Calculated properties

According to r2SCAN+D3(BJ), a substitutional bismuth impurity at the zirconium site (Bi_Zr) (next to 3 C and 3 N) in C₃Hf₅N₄Zr₂ in Cm, monoclinic (site fraction 1/6) has a density of states within about 0.4 eV of the Fermi level of 0.219 states/eV per atom.
At the WC level, a substitutional copper impurity at the iron site (Cu_Fe) in strontium iron nickel oxide Sr₂FeNiO₆ in Fm3̄m, cubic (site fraction 1/4) shows a density of states within about 0.4 eV of the Fermi level of 0.636 states/eV per atom and a largest spin moment on one atom of 2.668 μB.